PBEsol+DMFT gives LuScMn2Ru2Si4 (C222) a calculated E_gap of 0.00 eV.
r²SCAN gives NaLiCa2Cl6 (R3) (2 + 2 superlattice) a calculated E_gap of 6.46 eV.
HSE06 gives SrFeO2 (Cmcm) a calculated E_gap of 2.50 eV.
HSE12s predicts that CuNiZn2Ge (P2/m) (m/n superlattice, m = 1, n = 1) has a calculated E_gap of 0.00 eV.